First-principles data

r²SCAN run on m-ZrO₂, substitutional lanthanum on the zirconium site adjacent to substitutional chlorine on the oxygen site finished: metastable transition level above valence band (+4/+3) = -0.06 eV, metastable transition level above valence band (+3/+2) = -0.25 eV, metastable transition level above valence band (+2/+1) = -0.06 eV, metastable transition level above valence band (+1/0) = 0.03 eV
PBE0 run on polar orthorhombic HfO₂ (#29), substitutional indium on the hafnium site (remark: some electrons of In_Hf(-3) may be the host's own; the host may rearrange around In_Hf(-3)) finished: metastable transition level above valence band (-2/-3) = 5.65 eV